DFT results

Compound & Space group & Functional & Net magnetic moment [μB/atom] \\
\hline
NiMo2Re2S8 & Imm2 & DFT-r2SCAN & 0.0 \\
NaCa2CrCl8 & #10 & r²SCAN+U+rVV10 & 0.0 \\
Hf2Fe3Al & #194 & DFT-r2SCAN & 0.0 \\
PaGeMoO6 & #163 & r²SCAN+U & 0.0 \\